formula	symmetry	case	method	remark	result
La2Au4Ga3Sb	P-4m2	neutral Ga interstitial, 30-atom cell	HSE06	-	electronic density of states near the Fermi level (within about 0.4 eV) 0.367 states/eV per atom
tetragonal InZn2Ca2	P4/mbm, #127	point defect Mg_In, substitution level 1/6	LDA	-	electronic density of states near the Fermi level (within about 0.4 eV) 0.615 states/eV per atom
BaZn5	Cmcm	Ca substituting for Ba, 1 in 4	BEEF-vdW	-	electronic density of states near the Fermi level (within about 0.4 eV) 0.412 states/eV per atom
orthorhombic Au2Pt2Mg7	Imm2, #44	-	r2SCAN+D3(BJ)	-	electronic density of states near the Fermi level (within about 0.4 eV) 0.305 states/eV per atom
rhombohedral Sc8As3PSe4	R-3m, #166	point defect B_Se (site 1 of 2), substitution level 1/8	LDA	-	electronic density of states near the Fermi level (within about 0.4 eV) 0.325 states/eV per atom
tetragonal MnMgSi	P4/nmm, #129	point defect V_Mg×, 24-atom host supercell	HSE06	-	electronic density of states near the Fermi level (within about 0.4 eV) 0.334 states/eV per atom; degree of spin polarisation around EF 13.97 %; total magnetic moment per cell 25.41 μ_B; maximum atom-resolved spin moment 3.323 μ_B
trigonal Nb2YBa3O9	P-3m1, #164	-	r2SCAN+SOC	-	electronic density of states near the Fermi level (within about 0.4 eV) 0.230 states/eV per atom
hcp iron	P6_3/mmc, #194	point defect Rh_Fe, substitution level 1/36	PBEsol	doubtful	electronic density of states near the Fermi level (within about 0.4 eV) 1.232 states/eV per atom; degree of spin polarisation around EF 0.49 %; maximum atom-resolved spin moment 0.848 μ_B